First-principles data

| crystal | symmetry | case | functional | remark | result |
|---|---|---|---|---|---|
| CsRbTe | P4/nmm, No. 129 | +3% biaxial strain in the (001) plane, other dimensions held | DD-RSH-CAM | - | calculated VBM–CBM gap 3.59 eV |
| AcCuTeO6 | P312 | - | r²SCAN+rVV10 | - | formation enthalpy -1.88 eV/atom |
| TiV3 | P4/mmm, No. 123 | - | PBEsol | - | cell volume per atom 13.7 Å³ per atom |
| TiCuAl6 | Cmmm | - | HSE06 | doubtful: it includes the strain energy of another functional's geometry | formation enthalpy -0.08 eV/atom |